First-principles data

* ZrNi₂Zn₃ (space group P6/mmm, hexagonal): r2SCAN resistivity at 300 K of a square wire 8 nm wide in r2SCAN, with any correction for spin-orbit coupling 25.7 μΩ cm, Drude lifetime of the electrons at 300 K in r2SCAN, with any correction for spin-orbit coupling 8.3 fs, phonon-limited resistivity at 77 K by Ziman's formula in r2SCAN, with any correction for spin-orbit coupling 4.98 μΩ cm, plasma energy in r2SCAN, with any correction for spin-orbit coupling 4.42 eV, rise of the phonon-limited resistivity with temperature at 300 K 0.358 % per K, ratio of the highest to the lowest resistivity by direction in r2SCAN, with any correction for spin-orbit coupling 2.59
* AlSiTe (space group R-3m): r2SCAN bulk modulus 25 GPa
* Tb5Tl3 (space group I4/mcm): r2SCAN energy of formation -0.5 eV/atom
* silver tantalate (AgTaO₃) (space group Pm3̄m, cubic): HSE06 theoretical band gap 3.5 eV
* TiMn2Al5 (space group I4/mmm): PBEsol mean spin polarisation of a current that phonons alone scatter -6 %, largest spin polarisation along any direction of a current that phonons alone scatter 38 %, size of the mean spin polarisation of a current that phonons alone scatter 6 %, phonon-limited resistivity at 300 K along the best direction 20.05 μΩ cm
* Yb₂(CN₂)₃ (space group R3̄c, rhombohedral): r2SCAN volume 15 Å³/atom
* ilmenite-type ZnGeO3 (space group R-3): HSE06 with spin-orbit coupling where it matters, over all directions mean electron mass 0.28 m_e
* La₂MgNiO₆ (space group R3̄, rhombohedral), temperature: 300: Boltzmann equation in PBEsol mean lattice thermal conductivity at 300 K by the Boltzmann equation in PBEsol 2.18 W/(m K), lattice thermal conductivity in its worst direction at 300 K by the Boltzmann equation in PBEsol 2.02 W/(m K), ratio of the best direction's lattice thermal conductivity to the worst's at 300 K by the Boltzmann equation in PBEsol 1.23, mean width of the phonons, as a share of their frequency, at 300 K by the Boltzmann equation in PBEsol 3.38 %, share of the lattice thermal conductivity that is tunnelling between modes at 300 K by the Boltzmann equation in PBEsol 17.39 %
* ordered Ba₀.₅Sr₀.₅PbO₃ (space group Pmc2₁, orthorhombic): r2SCAN density 7.97 g/cm³, energy above competing phases 9 meV/atom, cohesive energy 4.57 eV/atom
* MgBeSn₂P₄ (space group I4̄, tetragonal): AMSET without the carriers' screening of phonons (r2SCAN's bands fitted to HSE06's, with spin-orbit coupling) mobility of electrons at 600 K by AMSET 84 cm²/(V s), peak power factor with electrons at 600 K by AMSET 41.5 μW/(cm K²), Seebeck coefficient with 10¹⁹ electrons per cm³ at 600 K by AMSET -399 μV/K, peak figure of merit with electrons at 600 K for an assumed lattice 1.12, mobility of electrons at 600 K by AMSET along the second-best axis 103 cm²/(V s), rate at which polar phonons scatter electrons in the pure crystal at 600 K 44.8 per ps
* Hg2In5Te2 (space group Cmce), (201) surface: r2SCAN+rVV10 surface energy 0.5 J/m2
* scheelite-type silver pertechnetate: HSE06 theoretical band gap 3.5 eV